Simulation summary

HSE06 on r2SCAN geometries predicts that an O atom (bonded to 2 In and 2 Zn; 3.16 Å from the defect) at an O vacancy holding one H (charge +1; as H on metal; the missing O was bonded to 1 In, 1 Ga and 1 Zn; nearest metals Zn at 2.0 Å, Ga at 2.0 Å, In at 2.5 Å, Ga at 2.7 Å and Ga at 3.1 Å) in amorphous-phase InGaZnO4 (remark: such values missed their lab check; a learned potential made the glass; the sign means little, as η is near 1) has a ¹⁷O QCC (C_Q) of 1.59 MHz.